Task: estimate the r2SCAN result for one added water molecule (whole or as two hydroxyls) in amorphous In-Zn oxide (In:Zn = 5:1) (at a site beside a void where it rests at charge 0 as two hydroxyls, with O bonded to In at 2.17 Å, In at 2.30 Å, In at 2.34 Å, and O bonded to In at 2.17 Å, In at 2.32 Å, In at 2.58 Å) (remark: a learned potential made the glass; not checked against measurements, and a related check on crystals missed; one site in one model).
Answer: energy change on splitting the molecule into two hydroxyl groups -0.18 eV

Q: What does RPBE on rescaled PBEsol geometries give for a free-standing 1.18 nm thick (100) film of Pt (Fm-3m) (6 atomic layers, 300 K, current along [011]) (remark: not checked against measurements)?
A: The G_ball/W (ΔEF = -0.2 eV) is 26.5 G₀/nm, the G_ball/W (ΔEF = -0.1 eV) is 24.9 G₀/nm, the G_ball/W (ΔEF = +0.1 eV) is 20.7 G₀/nm and the G_ball/W (ΔEF = +0.2 eV) is 19.2 G₀/nm.

Q: What does transition-state theory on optB88-vdW//r2SCAN+rVV10 give for the reaction O-H* + MoO2Cl2 → O-MoO2Cl* + HCl at a full inhibitor layer of HCOOH (bound by HCOOH + OH* → CHO2* + H2O; 4.1 per nm²), less one molecule per cell, on amorphous SiO2 with 4.1×10¹⁴ OH/cm² (10 Pa gas pressure, 1.45 nm² cell) (remark: not checked against measurements; one patch of a glass that a learned potential made; the slab has a lower form; with estimated vibrations)?
A: The log10 of the net turnover frequency in s⁻¹ at 250 °C, neglecting competing reactions is -3.4, the log10 of the net turnover frequency in s⁻¹ at 400 °C, neglecting competing reactions is -2.8 and the log10 of the net turnover frequency in s⁻¹ at 550 °C, neglecting competing reactions is -2.4.

Task: estimate the r2SCAN+rVV10 result for the reaction Cl(surface) + HF(g) → F(surface) + HCl(g) on partially F-substituted Si(100)-(2×1):Cl (one Cl per dimer atom, 0.8 Cl nm⁻² exchanged for F) (periodic surface cell, 1.18 nm² in area) (remark: this method missed its lab check on metals).
Answer: mean energy change of the reaction on going from zero to this coverage -0.18 eV